formula	system	functional	Rh-H distance (new bond in the first product) [Å]	Rh-H Mayer bond order (new bond in the first product)	Hirshfeld charge on the Rh in the first product [e]	Si-N distance (new bond in the second product) [Å]	Si-N Mayer bond order (new bond in the second product)	Hirshfeld charge on the Si at the reaction site in the second product [e]
the gas-phase ligand exchange Rh(Me-amd)(CO)2 + Si2H6 → RhH(CO)2 + CH3NC(CH3)N(CH3)SiH2SiH3	Me-amd: N,N'-dimethylacetamidinate	ωB97X-D3(BJ)	1.52	0.92	0.08	1.77	1.12	0.25